crystal	symmetry	method	volume per atom [Å^3/atom]
MgAl2GeO6	R3	PBEsol	9.1